r2SCAN-L gives monoclinic Y3LuCo4 (Cm, no. 8) (under 2.5 GPa) a DOS within ~0.2 eV of EF of 0.963 states/eV per atom.
vdW-DF2 predicts that HfPt2S2Se4 (P3m1) (remark: doubtful: it includes the strain energy of another functional's geometry) has a ΔHf of -0.63 eV atom⁻¹.
HSE gives CsKLi4AsP (Pmm2) (on the lattice of CsRbLi4AsP) a calculated E_gap of 1.21 eV.
GW (G₀W₀@HSE06) gives In2Al3N5 (R3m) (at 15 GPa) a calculated E_gap of 2.74 eV.
GGA-PBEsol predicts that hexagonal Ti2RuNiAl2 (P-6m2, no. 187) has an average volume per atom of 14.1 A^3/atom.
MS-B86bl predicts that cubic ScCo4Zn (F-43m, no. 216) (+4.5% uniaxial deformation along [111]) has a magnetic moment per atom of 0.88 μ_B/atom.
rev-vdW-DF2 predicts that AlTe (F-43m) has a ΔHf of 0.07 eV atom⁻¹.
LDA predicts that tetragonal Rb4TeSe (P4/mmm, no. 123) has an effective mass of electrons of 0.29 m₀.